First-principles data

According to LAK on r2SCAN geometries, a Zn atom (neighbours O at 1.96, 1.97, 2.02 and 2.11 Å; nearest metal Zn at 2.99 Å; 4.05 Å from the defect) at an O vacancy (charge +1; the missing O was bonded to 1 In, 1 Ga and 1 Zn; nearest metals In at 1.8 Å, Zn at 2.0 Å, Ga at 2.8 Å, In at 3.6 Å and Zn at 4.0 Å) in low-density amorphous InGaZnO4 (4.75 g/cm³) (remark: not checked against measurements; a learned potential made the glass; the isotropic part lacks core polarization; this form is never the stable one in HSE06) has a contact hyperfine coupling to the Zn-67 nucleus of -6.3 MHz, a smallest-magnitude ⁶⁷Zn A-tensor principal component of -6.1 MHz, a principal ⁶⁷Zn hyperfine coupling constant of intermediate magnitude of -6.3 MHz and a largest-magnitude principal component of the zinc-67 hyperfine interaction of -6.6 MHz.